With PBEsol+D3(BJ), we obtain for Hg2ZnTe3 in P-3m1 a density of states within about 0.2 eV of the Fermi level of 0.467 states/eV per atom.